DFT results

| Crystal | Space group | System | Theory | Remark | Result |
|---|---|---|---|---|---|
| Sc2Mn3Ir | R-3m | - | WC | - | density of electronic states g(E) within roughly 0.2 eV on either side of the Fermi level 1.227 states/eV per atom; spin polarisation near the Fermi level 12.50 %; maximum spin magnetic moment on a single atom 0.246 μ_B |
| MgRuGa | Cmcm, no. 63 | - | r2SCAN+SOC | - | density of electronic states g(E) within roughly 0.2 eV on either side of the Fermi level 0.424 states/eV per atom |
| Pb2CGe | P63mc | - | DFT-r2SCAN | - | density of electronic states g(E) within roughly 0.2 eV on either side of the Fermi level 0.282 states/eV per atom |
| SrAuZn<sub>2</sub>Sn | Imm2, no. 44 | - | r2SCAN+rVV10+SOC | - | density of electronic states g(E) within roughly 0.2 eV on either side of the Fermi level 0.406 states/eV per atom |
| Ti<sub>2</sub>VSi<sub>6</sub> | C222, no. 21 | - | OFR2 | - | density of electronic states g(E) within roughly 0.2 eV on either side of the Fermi level 0.340 states/eV per atom |
| TiZn3 | P63/mmc | - | SCAN+rVV10 | - | density of electronic states g(E) within roughly 0.2 eV on either side of the Fermi level 0.452 states/eV per atom |
| Cs2AuCdI | P4/nmm | at 6 GPa | DFT-HSE06 | doubtful | density of electronic states g(E) within roughly 0.2 eV on either side of the Fermi level 0.140 states/eV per atom |
| RbSi | P3m1, no. 156 | - | HSE06+D3(BJ) | - | density of electronic states g(E) within roughly 0.2 eV on either side of the Fermi level 0.241 states/eV per atom |
| FeRh4Ge3 | P4/mmm | on the lattice of FeCo4Ge3 | DFT-r2SCAN | - | density of electronic states g(E) within roughly 0.2 eV on either side of the Fermi level 0.703 states/eV per atom; spin polarisation near the Fermi level -24.60 %; maximum spin magnetic moment on a single atom 3.150 μ_B |
| Cu5Au | C2/m | on the lattice of Cu5In | rev-vdW-DF2 | - | density of electronic states g(E) within roughly 0.2 eV on either side of the Fermi level 0.299 states/eV per atom |
| L10 AuCu | - | - | DFT-PBEsol | - | density of electronic states g(E) within roughly 0.2 eV on either side of the Fermi level 0.289 states/eV per atom; mean Fermi velocity ⟨v<sub>F</sub>⟩ 9.343 10⁵ m/s |
| TaPt | P4/nmm, no. 129 | -1.5% (100) biaxial strain | DFT-PBEsol | - | density of electronic states g(E) within roughly 0.2 eV on either side of the Fermi level 0.476 states/eV per atom; mean Fermi velocity ⟨v<sub>F</sub>⟩ 5.484 10⁵ m/s; ΔE vs. the undeformed cell 5.476 meV/atom; average of the two in-plane principal stresses (tension taken as positive) -3.490 GPa |